Calculations on Cd<sub>3</sub>Pb<sub>3</sub>SSe<sub>5</sub> [No. 156] with PBEsol (remark: doubtful: the gap is so narrow that the bands may be inverted) yield a hole mass (harmonic mean over directions) of 0.390 m_e.